DFT-HSE06 gives tetragonal Mn5 Ta4 Ti1 (space group P4/mmm, tetragonal) a density of states within about 0.2 eV of the Fermi energy of 0.200 states/eV per atom.
DFT-r2SCAN predicts that a neutral Mn monovacancy (V_Mn) (next to 10 Mn and 2 Si) in tetragonal Mn8 Si1 (space group I4/mmm, tetragonal) (27 atoms/cell) (remark: doubtful) has a spin polarisation near the Fermi level of 2.29 %.